DFT results

Ti2MoNi (110) (P4/mmm, No. 123), thickness t = 4.4 Å; optB88-vdW (remark: doubtful: it includes the strain energy of another functional's geometry); surface energy per unit area 2.32 J m-2
YFe4As2 (P4_2/mnm, No. 136), P dopant on an As site, 1/8 substitution; PBEsol (remark: doubtful); energy of substitution -1.14 eV
monoclinic wolframite-type CuWO4 (P2/c), (001) surface, 10.0 Å film; r2SCAN (remark: not the ground state); valence band maximum below the vacuum level 7.69 eV
IrPt4Pd3 (100) (I4/mmm, No. 139), thickness t = 7.8 Å; HSE06 (remark: doubtful: it includes the strain energy of another functional's geometry); surface energy per unit area 1.99 J m-2